We ran HSE06 ΔSCF on r²SCAN geometries on an O atom (of a hydroxyl; neighbours Zn at 2.01 Å (which has 4 O), Zn at 2.02 Å (4 O), Zn at 2.17 Å (4 O); H at 0.974 Å; 0.97 Å from the defect) at an O vacancy holding two H (charge +2; as one H on metal and a hydroxyl; the missing O was bonded to 1 Ga and 2 Zn; nearest metals Ga at 1.8 Å, Zn at 1.9 Å, Zn at 2.9 Å, Ga at 3.3 Å and Zn at 3.4 Å) in amorphous In-Ga-Zn oxide (In:Ga:Zn = 1:1:4) (remark: a learned potential made the glass; without the cell's charged background, about 0.2 eV higher per unit of positive charge) and found that its core-level O 1s binding-energy shift (relative to its element's mean in the defect-free film) is 1.79 eV.
We ran ωB97M-V//ωB97X-D3(BJ) on gaseous SiH3(dmp) (name: (3-dimethylaminopropyl)silane) and found that its change in the cation's energy on relaxing from the neutral's geometry (the cation is rearranged) is -0.85 eV.
When a Ga atom (bonded to 4 O; 3.13 Å from the defect) at an O vacancy (charge +2; the missing O was bonded to 2 In and 2 Zn; nearest metals Zn at 2.3 Å, In at 2.6 Å, Zn at 2.8 Å, In at 2.8 Å and Ga at 3.1 Å) in amorphous phase of In-Ga-Zn-O with 5:1:3 cation stoichiometry is calculated with HSE06 on r²SCAN geometries (remark: such values missed their lab check; a learned potential made the glass; includes a lasting rearrangement of the glass), the quadrupole coupling C_Q of ⁷¹Ga is 10.7 MHz.
When gaseous FeCl2(CO) (name: carbonyldichloroiron) is calculated with ωB97X-D3(BJ), the Hirshfeld charge on the Fe atom is 0.38 e, the Hirshfeld charge on each Cl atom is -0.28 e, the Hirshfeld charge on the carbonyl ligand is 0.17 e, the Hirshfeld spin population on the Fe atom is 3.62, the Hirshfeld spin population on each Cl atom is 0.17 and the Hirshfeld spin population on the carbonyl ligand is 0.04.
We ran rev-vdW-DF2 on Mo(PF3)6(g) + 6 H2(g) → Mo(s) + 4 PF3(g) + 2 PH3(g) + 6 HF(g) (remark: this method missed its lab check, putting depositions too far uphill) and found that its electronic reaction energy is 5.86 eV, its reaction free energy with each gas at 1 bar (200 °C) is 1.46 eV, its reaction free energy with each gas at 1 bar (300 °C) is 0.53 eV and its reaction free energy with each gas at 1 bar (400 °C) is -0.38 eV.
When gaseous RuOCl⁻ (quintet, anion of: chlorooxoruthenium) is calculated with PBE0-D3(BJ)//ωB97X-D3(BJ) (remark: the singlet is spin-contaminated, so the true gap may differ much), the electronic energy of the singlet relative to the quintet is 0.50 eV.
When the reaction Rh(acac)(CO)2* → Rh(acac)(CO)* + CO* on Rh(111) precovered with 10.2 H per nm² (1.57 nm² cell, acac: acetylacetonate) is calculated with rev-vdW-DF2 (remark: this method missed its lab check on clean surfaces' barriers), the activation barrier from the adsorbed reactant is 0.29 eV, the energy of the transition state relative to the gas-phase reactant is -2.62 eV and the energy of the transition state less that on the clean surface, both relative to the gas is 0.42 eV.
We ran rev-vdW-DF2//r²SCAN+rVV10 on AlCl3 on an isolated monolayer of MoSe2 (0.66 intact molecules per nm²) (remark: not checked against measurements; counts from the monomer, though the vapour can be largely dimers) and found that its adsorption energy (negative if bound) is -0.71 eV.